Benchmark for V5Sb4 (I4/m)

Lattice constant c. Calculations give 3.465 Å with r²SCAN. Experiment gives 3.5 Å (Ti5Te4 type).

Lattice constant a. Calculations give 9.826 Å with r²SCAN. In the lab it is 9.81 Å (Ti5Te4 type).